DFT results

## tetragonal Co5MoTi4 (P4/mmm, tetragonal)
r2SCAN results
volume: 13.4 Å³ per atom

## tetragonal ordered Li2AuIn0.5Al0.5 (P-4m2, tetragonal)
r2SCAN results
quadrupole coupling size (Al): 1.21 MHz
highest NQR line (Al): 0.364 MHz

## monoclinic CoAgTeO6 (Cc, monoclinic)
r²SCAN+U shifted to the HSE06 gap results
calculated onset above band gap: 0.06 eV
onset of direct absorption at 10 per μm: 1.84 eV
direct absorption at 589 nm: 47 per μm
efficiency of an ideal solar cell 0.5 μm thick by direct absorption: 26.9 %

## monoclinic C13H16O2 (P2_1, monoclinic)
r²SCAN+rVV10 results
calculated band gap: 3.09 eV

## Co2Rh3Pt4 (C2/m)
r2SCAN results
nearest neighbours (Co–Rh): 2.64 Å
nearest neighbours (Rh–Pt): 2.68 Å
nearest neighbours (Pt–Pt): 2.69 Å

## monoclinic ordered CuInTe0.5S1.5 (C2, monoclinic)
r2SCAN results
bulk modulus: 66 GPa

## tetragonal ordered TiIn0.5Ga0.5 (P4/mmm, tetragonal)
r2SCAN results
quadrupole coupling size (In): 272 MHz
highest NQR line (In): 45.3 MHz
field gradient Vzz (Ga): -7.50 ×10²¹ V/m²
field gradient's asymmetry (Ga): 0.00
quadrupole coupling size (Ga): 31.0 MHz
highest NQR line (Ga): 15.5 MHz

## trigonal Fe2BiBa3O8 (P-3m1, trigonal)
r²SCAN+U results
formation energy: -2.19 eV per atom

## trigonal Be2MnPuH8 (P-31m, trigonal)
r²SCAN shifted to the HSE06 gap results
refractive index at long wavelengths: 2.43
electronic permittivity: 5.91
refractive index at 589 nm: 2.55
birefringence at long wavelengths: 0.165
birefringence at 589 nm: 0.227
onset of direct absorption at 1 per μm: 2.91 eV

## orthorhombic Bi2Pd6Te (Immm, orthorhombic)
r2SCAN results
permittivity at 633 nm (ε1): 0.21
permittivity at 633 nm (ε2): 16

## triclinic Y3K9Si12O32F2 (P-1, triclinic)
r2SCAN results
mean Bader charge (K): 0.88 e
mean Bader charge (Y): 2.33 e
mean Bader charge (Si): 3.33 e
mean Bader charge (O): -1.66 e
mean Bader charge (F): -0.88 e

## HfTcCoSn (F-43m)
r2SCAN results
states at Fermi level with spin-orbit coupling: 0.03 per eV per atom

## orthorhombic PaCe2S6 (Immm, orthorhombic)
r2SCAN results
mean Bader basin volume (Ce): 18.8 Å³
mean Bader basin volume (Pa): 18.5 Å³
mean Bader basin volume (S): 26.1 Å³

## tetragonal AuPdSc (I4mm, tetragonal)
r2SCAN results
states at the Fermi level: 0.54 per eV per atom

## monoclinic Al2Ba3Se6 (C2/c, monoclinic)
r²SCAN+rVV10 results
bulk over shear modulus: 1.92
longitudinal sound speed: 3.49 km/s
transverse sound speed: 1.94 km/s
mean sound speed: 2.16 km/s
Debye temperature: 207 K
minimum lattice thermal conductivity: 0.42 W/(m K)

## monoclinic Bi5Y6Sb (C2/m, monoclinic), 121Sb Mössbauer spectrum
r²SCAN+rVV10 results
isomer shift against InSb (Sb): 1.51 mm/s
quadrupole coupling (Sb): -0.07 mm/s

## tetragonal Ga3Zn4AuLa2 (P-4m2, tetragonal)
r2SCAN results
bulk modulus: 84 GPa

## monoclinic HfUK2N4 (P2/m, monoclinic)
r²SCAN shifted to the HSE06 gap results
calculated onset above band gap: 0.43 eV
onset of direct absorption at 10 per μm: 3.10 eV
direct absorption at 589 nm: 0.00 per μm
efficiency of an ideal solar cell 0.5 μm thick by direct absorption: 8.5 %

## orthorhombic ZrCu2K2Te4 (C222, orthorhombic)
r²SCAN+rVV10 results
electron density of states mass: 0.76 m_e
effective density of conduction states at 300 K: 1.7e+19 per cm³
distance to the next conduction band: 0.33 eV
hole mass: 0.68 m_e
hole density of states mass: 0.72 m_e
effective density of valence states at 300 K: 1.5e+19 per cm³

## monoclinic Sc2YTe4 (C2/m, monoclinic)
r²SCAN+rVV10 results
resistivity times mean free path along worst axis: 93.3 ×10⁻¹⁶ Ω m²

## C26H22MnN12 (P-1)
r²SCAN+rVV10 results
volume: 10.1 Å³ per atom

## tetragonal BaNdCuO5B (P4bm, tetragonal)
HSE06 results
remark: 4f levels left out
calculated least direct gap: 3.65 eV

## trigonal AuBa6P (P-31c, trigonal)
r2SCAN results
mean Bader basin volume (Ba): 51.9 Å³
mean Bader basin volume (Au): 68.3 Å³
mean Bader basin volume (P): 46.2 Å³

## K3LuB24 (Amm2)
r2SCAN results
resistivity times mean free path along worst axis: 135 ×10⁻¹⁶ Ω m²

## tetragonal TaK2RbSe4 (I-42m, tetragonal)
HSE06 results
calculated least direct gap: 2.81 eV
calculated band gap with spin-orbit coupling: 2.75 eV
calculated least direct gap with spin-orbit coupling: 2.75 eV

## K2Ac2PaTe6 (C2/m)
r²SCAN+rVV10 results
electron effective mass: 4.40 electron masses

## rhombohedral iridium trioxide (R-3c, rhombohedral)
r2SCAN results
states at the Fermi level per eV per atom of its element (Ir 5d): 0.79
states at the Fermi level per eV per atom of its element (O 2p): 0.31

## orthorhombic ordered SnTe0.5Se0.5 (Pmc2_1, orthorhombic)
r²SCAN+rVV10 results
energy above hull: 21 meV/atom
cohesive energy: 3.39 eV/atom
density: 6.17 g/cm³
formation energy with spin-orbit coupling: -0.349 eV/atom

## hexagonal close-packed palladium
r²SCAN with spin–orbit coupling results
magnetic anisotropy constant: -3.13 MJ/m³
magnetic anisotropy energy: -0.29 meV per magnetic atom
spin magnetisation: 0.33 T

## orthorhombic Ga8Rh3Yb3 (Immm, orthorhombic)
r2SCAN results
calculated band gap with spin-orbit coupling: 0.00 eV

## Ti4TaMo (C2/m)
r2SCAN results
volume: 16.9 Å³ per atom

## orthorhombic GaInMgY (Pmmm, orthorhombic)
r2SCAN results
interband ε2 (0.5 eV): 24
interband ε2 (0.75 eV): 22
interband ε2 (1 eV): 19
interband ε2 (1.25 eV): 24
interband ε2 (1.5 eV): 39
interband ε2 (2 eV): 31